Simulation summary

| Crystal | Symmetry | Method | Result |
|---|---|---|---|
| hexagonal La-Cd-In compound LaCdIn | P6₃mc | r2SCAN | average volume per atom 28.1 Å³ per atom |
| rhombohedral lanthanum tin chloride (La₂SnCl₂) | R-3m | HSE06+D3 | calculated density 4.668 g/cc; average nearest-neighbor distance ⟨dNN⟩ 3.017 Å; a-axis length 4.483 Å; c 28.66 Å; Cl-site bond length averaged over the 3 nearest neighbours 2.976 Å |